formula; symmetry; case; method; remark; result
monoclinic zirconium(IV) oxide; -; Au(Zr), net spin 1 μB at charge -2 and 0 μB at charge -3, in a metastable form at charge -2; HISS; "it has rearranged away from the named sites; the host also self-traps holes; such values missed their lab check"; "vertical emission energy for recombination of a valence band hole with the defect in charge state -3 1.80 eV; Franck-Condon photoionization energy for hole release from charge -2 5.44 eV"
bixbyite In2O3; Ia-3; Ag on In's site, on the In site with 6 O neighbours at a mean 2.19 Å, net spin 0 μB at charge 0 and 1 μB at charge -1; DFT (r2SCAN); "the host also self-traps holes; such barriers missed their lab check, and real ones can be far lower"; "classical hole capture barrier at charge -1 from the configuration coordinate diagram 0.22 eV; Marcus barrier for hole capture in charge state -1 0.12 eV"
amorphous In-Ga oxide (In:Ga = 2:1); -; "O atom (of a hydroxyl; neighbours In at 2.12 Å (which has 6 O), Ga at 2.17 Å (6 O), In at 2.52 Å (4 O); H at 0.972 Å; 0.97 Å from the defect) at interstitial H (charge -1; as a hydroxyl; nearest metals In at 2.5 Å, Ga at 2.7 Å, In at 2.8 Å, In at 2.8 Å and Ga at 2.9 Å)"; DFT (r2SCAN); "such values missed their lab check; a learned potential made the glass; it may ionize in a larger cell; metals trap two of the electrons, and in HSE06 such forms are almost never as stable as charge +1; includes a lasting rearrangement of the glass"; "C_Q(¹⁷O) -6.32 MHz; EFG tensor asymmetry 0.15"
an extra Au atom in amorphous NbN; -; relaxed from the largest voids, mean over sites; DFT (r2SCAN); a learned potential made the glass; "QTAIM charge of Au at the saddle point of the hop with the smallest migration barrier -0.67 e; VB(Au) at the TS of the lowest-Ea hop 21.8 Å³; Au magnetic moment at the saddle point of the easiest hop 0 μB; shortest interatomic distance to Au at the saddle point of the minimum-barrier jump 2.39 angstrom"
dinickel silicide; #62; Ta(Ni), the lowest of the inequivalent sites, rich limits set by the pure elements or spontaneous vacancies, ignoring other compounds; optB86b-vdW on r²SCAN geometries; not checked against measurements; "heat of solution of bulk tantalum at the Ni-rich limit 1.10 eV; heat of solution of bulk tantalum at the Si-rich limit 0.29 eV"
gaseous Mo(CO)2(PH3); -; name: dicarbonyl(phosphine)molybdenum; binary-encounter-Bethe (BEB) theory on G0W0 levels//ωB97X-D3(BJ); not checked against measurements; "maximum total electron-impact ionization cross section 19.1 Å²; electron energy at the peak of the ionisation cross section 70 eV"
rearranged amorphous Al2O3 with OH; -; recoil ejection of H2O from the surface, kick along the outward normal to the group H2O as a whole, which has 1 O-Al bond to the surface and whose O lies 1.98 Å below the highest atom, 1.11 nm² cell at 0 K; HSE06 on r²SCAN geometries; "not checked against measurements; a learned potential made the glass"; ΔE for removal of neutral H2O to infinity (all atoms frozen) 1.65 eV
amorphous Al2O3 film on amorphous InGaZn4O7; -; "O atom (bonded to 1 H at 1.00 Å, 1 Al at 1.91 Å and 2 Zn at 2.02 Å; bonded to the added H; 0.5 Å into the amorphous InGaZn4O7 from the interface) at W on Zn's site with added H (charge +5; 1.9 Å into the amorphous InGaZn4O7 from the interface) in a stack"; hybrid DFT (HSE06); "one small model of the interface; includes a wider rearrangement of the stack; an unsure alignment"; q_IAO(O) in the ground state -0.99 e
amorphous ternary oxide containing indium and zinc in a mole ratio of 1 to 2; -; "In atom (bonded to 5 O; 3.40 Å from the defect) at interstitial H (charge -1; as H on metal; nearest metals Zn at 1.6 Å, Zn at 1.8 Å, Zn at 2.5 Å, In at 2.9 Å and Zn at 3.3 Å)"; HSE06 on r²SCAN geometries; "such values missed their lab check, which had only other elements; a learned potential made the glass; usually not the lowest form at this charge"; quadrupole coupling constant C_Q of ¹¹⁵In 121 MHz
amorphous ternary oxide containing indium and zinc in a mole ratio of 1 to 3; -; "O atom (bonded to 3 In and 1 Zn; 3.00 Å from the defect) at an O vacancy holding one H (charge -1; as H on metal; the missing O was bonded to 1 In and 3 Zn; nearest metals Zn at 1.9 Å, Zn at 2.0 Å, Zn at 2.1 Å, In at 2.2 Å and Zn at 3.1 Å)"; DFT (r2SCAN); "such values missed their lab check; a learned potential made the glass; it may ionize in a larger cell; metals trap two of the electrons, and in HSE06 such forms are almost never as stable as charge +1"; "C_Q(¹⁷O) -0.92 MHz; EFG tensor asymmetry 0.82"
amorphous oxide with a metal composition of In:Ga:Zn = 5:1:6; -; "O atom (neighbours Zn at 2.01 Å (which has 4 O), In at 2.09 Å (4 O), In at 2.24 Å (5 O), In at 2.28 Å (6 O); 2.61 Å from the defect) at an O vacancy (charge 0; the missing O was bonded to 3 In and 1 Zn; nearest metals Zn at 1.6 Å, In at 2.1 Å, In at 2.3 Å, In at 2.8 Å and In at 2.9 Å)"; LAK on r²SCAN geometries; "such values missed their lab check; a learned potential made the glass"; "C_Q(¹⁷O) 2.81 MHz; EFG tensor asymmetry 0.87"
the aqueous oxidation of the Si-Ge bond of SiH(OH)2-GeH3 (a cluster model of SiGe) by H2O2 with HCl; -; 3 further explicit waters, etchant at 1 mol/L, its parts already together, multistep oxidation; ωB97M-V/SMD//B3LYP-D4; "this method missed its lab check; the change with temperature is unreliable; ωB97M-V's barriers for Ge and SiGe are far above those from measured etch rates"; "Gibbs free energy of activation ΔG‡ at 80 °C for the greatest climb from the reactants or any previously reached minimum 97.2 kJ/mol; decadic logarithm of the Eyring–Polanyi rate per bond in s⁻¹ at 80 °C with the pre-formed etchant complex at 1 mol dm⁻³ -1.5"
splitting of SiCl3CH2CHCH2* into CH2CHCH2* and SiCl3* on the (010) face of NiSi terminated by nickel and silicon (b the shortest axis, c the longest); -; -; harmonic transition-state theory on RPBE//rev-vdW-DF2; DFT didn't follow the whole path; "log10 of the rate constant of the forward reaction in s⁻¹ at 200 °C -1.8; log10 of the rate constant of the forward reaction in s⁻¹ at 300 °C 0.6; log10 of the rate constant of the forward reaction in s⁻¹ at 400 °C 2.3; log10 of the backward rate constant in site⁻¹ s⁻¹ at 300 °C and unit coverages 0.2; log₁₀ of the surface reaction probability per collision from the gas phase at 300 °C -13.1"
rutile tin(IV) oxide; -; Ga(Sn)-Ga(Sn), charge -1, spin 1/2, about Cs symmetry, nucleus: Ga with 6 O at 1.94 to 2.17 Å, part of the defect, 2.17 Å from the atom with the most spin; DD-PBE0 on HSE06 geometries; -; "⁶⁹Ga quadrupole coupling constant 12.1 MHz; Voronoi atomic spin population ρ -0.006 electrons"
interstitial H near the interface of amorphous Al2O3 on SnO(001); -; 4.9 Å into the amorphous Al2O3 from interface 2, bonded to 1 O at charge +1, bonded to 2 Al at charge -1; HSE06+D3(BJ); one site in one model; "total spin magnetization in charge state 0 1 μB; intrinsic atomic orbital (IAO) partial charge of H in charge state 0 0.07 e; Hirshfeld spin on the main spin-bearing atom, H, q = 0 0.66 μB"
(2×1)-O phase on Mo(110), with half a monolayer of O in threefold hollow sites; -; recoil ejection of Mo from the surface, kick along the outward normal to the Mo atom, which has 10 Mo-Mo and 2 Mo-O bonds to the surface and lies 1.12 Å below the highest atom, 1.12 nm² cell at 0 K; PBEsol on r²SCAN geometries; the same calculation in r2SCAN missed its lab check on differences between elements' cohesive energies; E_removal (neutral Mo to infinite separation, unrelaxed) 10.65 eV
strontium difluoride; #225; fluorite-type structure, in shear on (001) along [110], other stresses relaxed; DFT (r2SCAN); "not checked against measurements; approximate; only a few wavevectors were tested"; "ideal strength (true stress, limited by phonon instability) 5.89 GPa; engineering shear strain γ at first instability 21.8 %"
gallium mononitride; -; Mg(Ga)-Fe(Ga), charge 0, spin 2, about Cs symmetry, nucleus: N with 1 Fe at 1.93 Å and 3 Ga at 1.96 to 1.98 Å, 1.93 Å from the atom with the most spin; DD-PBE0 on HSE06 geometries; the sign means little, as η is near 1; ¹⁴N NQCC -0.66 MHz
otherwise H-covered Si(110); -; band of the Si-H stretch of SiH bonded to Ge and two Si (one mode per cell) beside the reacting site before the step SiHCl3(g) → SiHCl2* + Cl* (at two bonded surface atoms (bare Ge and bare Ge)), 1.3 nm² cell; DFT (PBEsol); "not checked against measurements; rough, from few k-points"; sum of the two in-plane components of the infrared intensity per cell 60 km/mol
monoclinic hafnium(IV) oxide; -; Li(i)-Si(Hf), charge 0, spin 1/2, about C1 symmetry, nucleus: O with 1 Li at 2.04 Å and 3 Hf at 2.10 to 2.15 Å, 2.87 Å from the atom with the most spin; hybrid DFT (HSE06); this charge is never the stable one; "¹⁷O A_iso -33.7 MHz; anisotropic part b of the ¹⁷O hyperfine interaction (A∥ = a_iso + 2b) -5.06 MHz; oxygen-17 quadrupole coupling constant (QCC) 1.38 MHz; asymmetry parameter of the electric-field-gradient (EFG) tensor 0.70; Voronoi atomic spin population ρ 0.042 electrons; atomic s spin population ρs (PAW sphere) 0.004 electrons"
CH2OH adsorbed on Rh(111) with an F precoverage of 11.9 nm⁻²; -; 1.01 nm² cell; RPBE//rev-vdW-DF2; "the same calculation in rev-vdW-DF2 missed its lab check on clean surfaces; includes a transfer of charge that depends on the cell, and is probably overstated"; ΔE_form with CH4, H2O and H2 gases as the energy reference 0.61 eV
freestanding monolayer h-BN with Hf substituted at the B site; -; -; hybrid DFT (HSE06); "depends on the cell's size; a lower bound, as the guest's own compounds aren't counted; not checked against measurements"; "neutral-state formation energy at B-rich chemical potentials, with hexagonal close-packed hafnium as the Hf source 4.08 eV; neutral-state formation energy at N-rich chemical potentials, with hexagonal close-packed hafnium as the Hf source 1.41 eV"
Ta on Zr's site in amorphous Zr41Si11N48; -; mean over sites; PBEsol on r²SCAN geometries; "not checked against measurements; a learned potential made the glass; the electronic state varies in some hops; sites were chosen for an easy hop of the host's atom"; "energy barrier for hopping into an adjacent Zr vacancy 2.33 eV; vacancy-hop activation energy relative to Zr self-diffusion (migration barrier difference minus binding energy) 0.32 eV"
wurtzite GaN co-doped with Sr (8.33% of cation sites) and Ge (8.33% of cation sites); -; stress-free, one quasi-random Ga40Sr4Ge4N48 cell, uniform polarization reversal through the layered hexagonal structure; r²SCAN+rVV10; -; "volume per cation site at the transition state 23.30 Å³; transition-state c/a ratio 1.377; calculated band-gap energy (at the transition state) 1.33 eV"